formula & system & method & remark & result \\
\hline
amorphous SiO₂ with a free OH surface concentration of 1.4 × 10¹⁴ cm⁻² & one impact of a neutral 5 eV O atom, incident along the normal, on a line that passes 0.34 Å from O 0.6 Å below the top and 1.46 Å from Si 1.2 Å below the top, slab at 0 K & PBEsol on r2SCAN geometries & not checked against measurements; one trajectory, not a mean; a learned potential made the glass & lasting energy change of the relaxed slab holding the O and whatever left it, at rest, relative to the untouched slab and the free projectile -2.89 eV \\
Si₀.₅Ge₀.₅(100)-2×1 passivated with one chlorine atom per dimer atom & one impact of a neutral 35 eV Ar atom, incident along the normal, aimed at a point 0.1 Å from the middle of the widest gap between the top atoms, on a line that passes 1.85 Å from Ge 1.2 Å below the top and 0.23 Å from Ge 2.5 Å below the top, slab at 0 K & PBEsol on r2SCAN geometries & not checked against measurements; the slab is thin for this impact; one trajectory, not a mean & permanent energy change of the relaxed substrate and any sputtered or scattered species at rest, referenced to the unbombarded substrate and free projectile 5.76 eV \\
fluorinated m-HfO₂(1̄11) (18.3 F/nm²) & one impact of a neutral 50 eV Ar atom, incident along the normal, aimed at a point 0.1 Å from the highest atom, which is F, on a line that passes 0.08 Å from F 1.8 Å above the top and 0.69 Å from Hf at the top, slab at 0 K & PBEsol on r2SCAN geometries & not checked against measurements; one trajectory, not a mean & permanent energy change of the relaxed substrate and any sputtered or scattered species at rest, referenced to the unbombarded substrate and free projectile 7.97 eV \\
F-terminated Si(100)-(2×1) (one F per dimer atom) & one impact of a neutral 5 eV F atom, incident along the normal, aimed at a point 0.1 Å from the highest Si atom, on a line that passes 0.59 Å from F 1.5 Å above the top and 0.10 Å from Si at the top, slab at 0 K & r²SCAN & not checked against measurements; one trajectory, not a mean & lasting energy change of the relaxed slab holding the F and whatever left it, at rest, relative to the untouched slab and the free projectile -3.86 eV \\
clean Cu(111) surface & one impact of a neutral 50 eV Ar atom, incident along the normal, on a line that passes 1.39 Å from Cu at the top and 1.43 Å from Cu at the top, slab at 0 K & PBEsol on r2SCAN geometries & not checked against measurements; a longer run might end differently; one trajectory, not a mean & permanent energy change of the relaxed substrate and any sputtered or scattered species at rest, referenced to the unbombarded substrate and free projectile 2.24 eV \\
amorphous Al₂O₃ (bare surface) & one impact of a neutral 15 eV Ar atom, incident along the normal, aimed at a point 0.1 Å from the middle of the widest gap between the top atoms, on a line that passes 0.60 Å from O 1.6 Å below the top and 1.78 Å from Al 1.7 Å below the top, slab at 0 K & RPBE on r2SCAN geometries & not checked against measurements; one trajectory, not a mean; a learned potential made the glass; too near zero to tell its sign & permanent energy change of the relaxed substrate and any sputtered or scattered species at rest, referenced to the unbombarded substrate and free projectile -0.04 eV \\